Calculated properties

## monoclinic HgZn4Se3STe in Pm, #6
DFT-HSE06 results
remark: doubtful: it includes the strain energy of another functional's geometry
E_mix (ref. HgZn4Se4Te and HgZn4S4Te, both R3m): 6.122 meV/atom